Calculated properties

PBEsol on HSE06 geometries run on HfZrO4 (Pc), Ti on Hf's site next to interstitial H, polar orthorhombic phase, Hf and Zr in alternate (001) planes, charge -3, spin 1, about C1 symmetry, nucleus: O with 2 Zr at 2.05 to 2.33 Å, 1 H at 2.15 Å, 1 Hf at 2.17 Å and 1 Ti at 2.26 Å, 2.26 Å from the atom with the most spin finished: isotropic ¹⁷O hyperfine coupling a = 2.17 MHz, axial ¹⁷O hyperfine coupling b (A∥ = a + 2b) = -0.57 MHz, quadrupole coupling eQVzz/h of ¹⁷O = 0.81 MHz, net spin on the atom (in its Voronoi cell) = 0.024 electrons